Computed values

Q: What does HSE06@PBE give for Br substituting for Cl (next to 1 Mg and 2 Zn) in a sheet of Mg2ZnCl6 (1 in 18)?
A: The computed largest Eg near the Fermi energy is 5.959 eV and the computed energy gap between occupied and unoccupied states is 5.959 eV.

Q: What does DFT (PBE) give for a Cd atom occupying an Al lattice site (next to 3 As and 1 Bi) in Ga2Al2As3Bi (space group Pm) (12.5% Cd-doped)?
A: The lattice constant a is 7.351 Å, the length of lattice vector b is 4.148 Å, the unit-cell parameter c is 7.352 Å, the doped-site bond distance d_avg, averaged over the 4 nearest neighbours is 2.684 Å and the volumetric strain based on volume per atom is 0.927 %.